Computed values

| crystal | space group | system | theory | volume [Å³ per atom] |
|---|---|---|---|---|
| ScZrN₂ | P4/mmm, tetragonal | - | r2SCAN | 11.7 |
| TaRuPt₄Si | P4/mmm, tetragonal | - | r2SCAN | 15.3 |
| Sc₄AgC₂I | P2/m, monoclinic | - | r2SCAN+rVV10 | 17.9 |
| SrCaTi₂O₆ | Pmn2₁, orthorhombic | spin-restricted | r2SCAN | 11.6 |